With r²SCAN, we obtain for V at the Σ11 (113)[1-10] symmetric tilt grain boundary in fcc Rh (one solute atom per 0.84 nm²) (remark: not checked against measurements) a FS segregation energy with the solute staying at the site exposed by cleavage, substitutional site in bulk Rh as zero (negative = bound) of 0.16 eV.

Calculations on Sn at the Rh/β-Si$_3$N$_4$ coincidence phase boundary, (111) plane of Rh against (0001) plane of β-Si$_3$N$_4$ (A = 1.56 nm² per solute, coincidence lattice of 25:3 surface meshes, azimuthal rotation 30°, Si$_3$N$_4$ strained by 2% and 2%) with r²SCAN (remark: not checked against measurements; an idealized interface, with no sites tried inside the Si3N4; the host has moments that may be an artifact; the fracture surfaces are metastable; includes a transfer of charge that parted faces wouldn't have) yield a surface segregation energy E$_{seg}$^surf relative to substitution in bulk Rh, solute on the Si$_3$N$_4$ fracture surface (negative if bound) of 0.31 eV.

With r²SCAN, we obtain for Ni impurity at the coincidence-matched Rh(111)/Ta(110) (bcc) heterointerface (solute coverage 1 atom per 0.75 nm², 6:5 coincidence cell, 19.5° rotation, Ta strained -0.4% and -2.4%) (remark: not checked against measurements; an idealized interface, with no sites tried inside the Ta; the host has moments that may be an artifact; the conductor would break within itself first) a solute segregation energy from a bulk Rh substitutional site to the Ta fracture surface (negative = favourable) of -0.36 eV.